Within r²SCAN+rVV10, a freestanding (110)-oriented rutile GeO2 (P42/mnm) film 4 cation layers thick (2 by 1 cell, each surface having taken up 4 HF for every 36 Å²) (remark: not checked against measurements) is found to have an average net cation charge from Bader analysis in cation layer 1 from the surface, mean of both surfaces of 2.61 e and an average net cation charge from Bader analysis in cation layer 2 from the surface, mean of both surfaces of 2.59 e.

an antipolar o-ZrO2 (211) film (Pbca, freestanding, 5 cation layers thick) (indexed in a 10.1 × 5.3 × 5.1 Å basis, double-sided HF adsorption, 3 per side per 91 Å² cell) was studied in r²SCAN+rVV10 (remark: not checked against measurements), where its average net cation charge from Bader analysis in cation layer 1 from the surface, mean of both surfaces equals 2.68 e, its average net cation charge from Bader analysis in cation layer 2 from the surface, mean of both surfaces equals 2.68 e and its average net cation charge from Bader analysis in cation layer 3 from the surface, mean of both surfaces equals 2.68 e.